DFT results

HSE06 hybrid DFT predicts that interstitial O in amorphous InGaZnO4 (cooled at 270 K/ps) (at a site where it rests at charge 0 as a peroxide ion, with O bonded to Zn at 1.91 Å, Zn at 1.98 Å, and O bonded to Ga at 1.91 Å, Zn at 2.16 Å) (remark: a learned potential made the glass; not checked against measurements, and a related check on crystals missed; the RPA puts such levels lower in energy; one site in one model) has a charge-state transition level (0/−2) under the CBM of 1.04 eV.